First-principles data

compound; symmetry; case; method; result
Nb7Ir; I4/mmm, no. 139; -; DFT-r2SCAN; N(E) within ~0.2 eV of EF 0.649 states/eV per atom
zeta-V4C3; -; -; DFT-r2SCAN; "N(E) within ~0.2 eV of EF 0.465 states/eV per atom; energy difference ΔE with respect to the Cmmm phase -2.81 meV per atom"
TiSTe; P-6m2, no. 187; at 3 GPa; HSE06+D3(BJ); "N(E) within ~0.2 eV of EF 0.475 states/eV per atom; spin polarization near the Fermi level 15.40 %; largest atomic spin magnetic moment 0.080 Bohr magnetons"
tin sesquiselenide; R-3m, no. 166; -; SCAN+rVV10; N(E) within ~0.2 eV of EF 0.362 states/eV per atom